Within GGA-PBE, Ba2RuTaO6 (Fm-3m, #225) is found to have a formation energy from the elements of -2.49 eV/atom.

Ta2ZrC3 (Immm, #71) was studied in GGA-PBEsol, where its formation energy from the elements equals -0.79 eV/atom.

Within SevenNet-l3i5 (machine-learned potential), Li2HCl (R-3m, #166) is found to have a formation energy from the elements of -1.03 eV/atom.

Ti5Sn3 (P63/mcm, #193) was studied in GGA-PBEsol, where its formation energy from the elements equals -0.43 eV/atom.

CuZnPb2O6 (R3, #146) was studied in r²SCAN (remark: doubtful: it includes the strain energy of another functional's geometry), where its formation energy from the elements equals -1.07 eV/atom.

CdZnO2 (P4/mmm) was studied in r2SCAN+rVV10 (remark: doubtful: it includes the strain energy of another functional's geometry), where its formation energy from the elements equals -1.20 eV/atom.

Within PET-OMat-S (machine-learned potential), TaNbRu5Ir (Pmm2, #25) is found to have a formation energy from the elements of -0.24 eV/atom.

Sn4Se5S3 (P3m1, #156) was studied in PBE+D3(BJ), where its formation energy from the elements equals -0.43 eV/atom.

Cs2Pb2BrCl5 (I4/mmm) was studied in r²SCAN, where its formation energy from the elements equals -1.73 eV/atom.

InGaAlP3 (Cc, #9) was studied in GGA-PBE, where its formation energy from the elements equals -0.42 eV/atom.

Rb4STe (R-3m, #166) was studied in LDA+SOC (remark: doubtful: it includes the strain energy of another functional's geometry), where its formation energy from the elements equals -1.04 eV/atom.

Within PBE+D3(BJ), W2Re2S3Se5 (P3m1, #156) is found to have a formation energy from the elements of -0.46 eV/atom.

Within PBE+D2, Al4NPAs2 (Cm, #8) (remark: doubtful: it includes the strain energy of another functional's geometry) is found to have a formation energy from the elements of -0.54 eV/atom.

TiHf2NbO8 (C2/m) was studied in GGA-PBEsol (remark: doubtful: it includes the strain energy of another functional's geometry), where its formation energy from the elements equals -3.22 eV/atom.

Al2Cu (P4/mmm, #123) was studied in SCAN (remark: doubtful: it includes the strain energy of another functional's geometry), where its formation energy from the elements equals -0.10 eV/atom. In the lab, Al2Cu (θ, I4/mcm) shows a formation enthalpy of -40.2 kJ/mol, or -0.139 eV/atom.

TiVWN3 (P3m1) was studied in SevenNet-0 (machine-learned potential), where its formation energy from the elements equals -0.95 eV/atom.

Sm2Y6Fe5C12 (C2/m, #12) was studied in GGA-PBE, where its formation energy from the elements equals -0.19 eV/atom.

Within GGA-PBEsol, In2BP2As (I-4m2, #119) is found to have a formation energy from the elements of 0.10 eV/atom.

Within TPSS, SnSiS4 (P2) (remark: doubtful: it includes the strain energy of another functional's geometry) is found to have a formation energy from the elements of -0.43 eV/atom.

HfSiCSn (P3m1, #156) was studied in MACE-MPA-0 (machine-learned potential), where its formation energy from the elements equals 0.34 eV/atom.

Sr2ScTaO6 (Amm2, #38) was studied in SevenNet-0 (machine-learned potential), where its formation energy from the elements equals -3.19 eV/atom.

Ca2ZrTiO6 (P4/mmm, #123) was studied in rSCAN (remark: doubtful: it includes the strain energy of another functional's geometry), where its formation energy from the elements equals -3.42 eV/atom.

Within MACE-MPA-0 (machine-learned potential), InAlSe3 (C2/m) is found to have a formation energy from the elements of -0.61 eV/atom.

Within LDA, SnPtTe4 (C2/m, #12) (remark: doubtful: it includes the strain energy of another functional's geometry) is found to have a formation energy from the elements of -0.25 eV/atom.